Computed values

| Compound | Symmetry | Case | Functional | Remark | Result |
|---|---|---|---|---|---|
| ceria (CeO2) | - | As-on-O substitution | r²SCAN | - | nearest-neighbor As-O distance (charge state +1) 1.84 Å; distance of the As atom from the lattice site, charge +1 0.37 Å |
| the reaction MoO(NH3)Cl* → MoOCl* + NH3* on Mo/N-terminated β-Mo2N(001) | - | - | harmonic transition-state theory on RPBE//rev-vdW-DF2 | - | log10 of the forward rate constant in s⁻¹ at 200 °C 6.9; log10 of the forward rate constant in s⁻¹ at 300 °C 8.0; log10 of the forward rate constant in s⁻¹ at 400 °C 8.7 |
| near-interface V_O, SiO2 on Si-strained Si0.75Ge0.25(110) | - | layer: amorphous SiO2, distance from interface 2: 3.4 Å, bonded atoms: 2 Si | HSE06 | one site in one model | total spin moment in charge state 0 0.00 Bohr magnetons; shortest Si-Si distance across the vacancy in charge state 0 2.41 Å |
| gas-phase dissociative electron attachment e⁻ + Ir(EtCp)(C2H4) → Ir(C2H4) + EtCp⁻ | - | - | r2SCAN-D4//ωB97X-D3(BJ) | not checked against measurements | thermodynamic threshold (T = 0 K) 2.32 eV |
| gaseous MoH(OSi(CH3)(OSiH3)2)(CO)5 | - | - | ωB97X-D3(BJ) | - | total dipole moment 2.01 D |
| Hf0.5Zr0.5O2 (polar orthorhombic, Pca2_1) co-doped with Al on 12.5% and Ce on 6.25% of cation sites, with charge-compensating vacancies on 3.12% of the O sublattice | - | stress-free, one Hf13Zr13Al4Ce2O62 SQS, monodomain, 1 = long axis, 3 = polarization direction with fluorite as the nonpolar reference | r²SCAN | not checked against measurements; the polar phase is strongly distorted | piezoelectric coefficient e33 -1.97 C/m2; piezoelectric coefficient e31 -2.14 C/m2; piezoelectric coefficient e32 -2.48 C/m2; piezoelectric coefficient e15 -0.18 C/m2; piezoelectric coefficient e24 0.76 C/m2 |
| C | Fd-3m, #227 | uniaxial deformation normal to the (110) planes, Poisson effect suppressed | r²SCAN | past the first instability in r2SCAN | E_strain at tensile strain ε = 21% 575.8 meV atom⁻¹; E_strain at tensile strain ε = 24% 700.4 meV atom⁻¹; E_strain at tensile strain ε = 27% 824.7 meV atom⁻¹; E_strain at tensile strain ε = 30% 945.7 meV atom⁻¹ |
| breakdown of CCHC(O)CHC already adsorbed on ruthenium (0001) into CCHCO* and CHC* | - | - | r2SCAN+rVV10//rev-vdW-DF2 | the same calculation in rev-vdW-DF2 missed its lab check | activation barrier relative to the adsorbed reactant 1.17 eV |